Crystal & Case & Method & Remark & Result \\
\hline
polar o-phase (Pca21) Hf0.5Zr0.5O2 (110) film with 8 layers of metal ions and vacuum on both sides & polar c axis, alternating Hf and Zr planes, 1 O adsorbed as peroxide on each surface per 37 Å² cell & HSE06 on r2SCAN+rVV10 geometries & not checked against measurements; the k-mesh can miss a band edge & ionisation energy (mean of both faces) 7.11 eV; electron affinity (mean of both faces) 2.71 eV; computed band gap (counting any surface states) 4.4 eV \\
unsupported 6-cation-layer ZrO2 (111) slab cleaved from the monoclinic P21/c phase & unpassivated, 1 Al on Zr sites plus 1 interstitial H per 49 Å² surface cell, dopants in the top cation layer & r2SCAN+rVV10 & not checked against measurements; includes a lasting rearrangement of the host; the k-mesh can miss a band edge & ionisation energy (face near the dopants) 6.71 eV; ionisation energy (far face) 7.11 eV; electron affinity (face near the dopants) 2.49 eV; electron affinity (far face) 2.90 eV; computed band gap (counting any surface states) 4.2 eV \\
freestanding (110)-oriented rutile SnO2 (P42/mnm) film 4 cation layers thick & 1 × (one O → 2 Cl) per face, 2×1 cell, 43 Å² & r2SCAN+rVV10 & the same calculation in HSE06 missed its lab check; the k-mesh can miss a band edge & ionisation energy (from the bulk band edge, mean of both faces) 8.66 eV \\
a free-standing (111) film of 6 cation layers cut from polar orthorhombic (Pca21) HfO2 & polar axis c, with 1 × (OH⁻ added on the positive face and H⁺ added on the negative face), doped with 2 N for O and 1 O vacancy per 45 Å² cell, dopants in the middle layers & one-shot HSE06 on r2SCAN+rVV10 orbitals and geometries & not checked against measurements; the doped film is only metastable; sensitive to the arrangement of H; the k-mesh can miss a band edge & ionisation energy (polarization's positive face) 7.28 eV; ionisation energy (polarization's negative face) 6.62 eV; electron affinity (polarization's positive face) 1.90 eV; electron affinity (polarization's negative face) 1.24 eV; computed band gap (counting any surface states) 5.4 eV \\